{"formula": "D019 Ni3Sn (0001) surface", "case": "6.3 Å thick", "xc": "DFT (LDA)", "work function [eV]": 4.85}
{"formula": "SeTeW", "case": "arsenic substitutional on selenium in a sheet, 1 in every 12 substituted", "xc": "DFT-PBE", "remark": "doubtful", "work function [eV]": 5.09}